1. Cd4S2SeTe, ultrathin sheet: DFT-PBEsol (remark: doubtful) vacuum work function 4.56 eV
2. Rb2MgF4 (I4/mmm), on the lattice of K2MgF4: DFT-PBEsol C33 148.8 GPa, C44 7.44 GPa, Voigt-Reuss-Hill Poisson ratio ν_VRH 0.366
3. rhombohedral RhCo (R-3m): vdW-DF-cx net magnetic moment μ 0.00 Bohr magnetons per atom
4. tetragonal TaNbO5 (I4mm): DFT (LDA) calculated electronic band gap 1.21 eV
5. orthorhombic WMo3Te8 (Imm2), at 6 GPa: HSEsol calculated electronic band gap 0.84 eV
6. tetragonal LiLaW2O8 (I-4), biaxially strained by -1% in the (001) plane: DFT-PBEsol calculated electronic band gap 4.03 eV
7. La2Ni7As4 (Pmn21): DFT-PBE ΔEf -0.67 eV per atom
8. orthorhombic Cs3Fe2O4 (Cmcm): DFT-r2SCAN net magnetic moment μ 0.78 Bohr magnetons per atom
9. orthorhombic Ca2MgHgN2I2 (Cmm2): DFT-PBEsol ρ_calc 4.746 g/cm^3, mean nearest-neighbour (NN) spacing 2.342 Å, a-axis length 7.651 Å, b lattice parameter 8.051 Å, lattice constant c 6.668 Å, average of the 2 shortest interatomic distances from the Hg site 2.119 Å
10. rock-salt LiH, biaxially strained by -1% in the (001) plane: PW91 calculated electronic band gap 3.02 eV
11. Ba2H3NO6 (P-62m), +3.6% biaxial strain in the (0001) plane, other dimensions held: DFT (LDA) calculated electronic band gap 2.89 eV
12. rhombohedral TiWCP (R3m), biaxially strained by +3.6% in the (10-10) plane: PET-MAD-S 1.6 (machine-learned potential) energy difference ΔE with respect to the unstrained lattice 36.09 meV per atom, mean in-plane stress σ∥ (positive = tensile) 11.82 GPa